{"compound": "2H-CuScO2", "system": "substitutional tungsten impurity at the scandium site (W_Sc), 25% W", "method": "r²SCAN", "lattice parameter a [Å]": 3.108, "unit-cell edge length c [Å]": 11.81, "⟨dNN⟩ (dopant site, 6-fold coordination) [Å]": 2.179, "change in average atomic volume [%]": -3.709}
{"compound": "GaCr4W", "space_group": "#216", "system": "substitutional molybdenum impurity at the chromium site (Mo_Cr), 1 in 16", "method": "r²SCAN", "lattice parameter a [Å]": 6.755, "⟨dNN⟩ (dopant site, 6-fold coordination) [Å]": 2.443, "change in average atomic volume [%]": 1.797}
{"compound": "AlInPSb", "space_group": "#26", "system": "substitutional silicon impurity at the antimony site (Si_Sb), 1 in 8", "method": "r²SCAN", "lattice parameter a [Å]": 4.106, "length of lattice vector b [Å]": 7.396, "unit-cell edge length c [Å]": 7.026, "⟨dNN⟩ (dopant site, 4-fold coordination) [Å]": 2.521, "change in average atomic volume [%]": -1.705}
{"compound": "Hg2Cd3S3Se2", "space_group": "#5", "system": "substitutional thallium impurity at the mercury site (Tl_Hg), 1 in 6", "method": "r²SCAN", "lattice parameter a [Å]": 13.46, "length of lattice vector b [Å]": 6.021, "unit-cell edge length c [Å]": 9.539, "⟨dNN⟩ (dopant site, 4-fold coordination) [Å]": 2.756, "change in average atomic volume [%]": 1.490}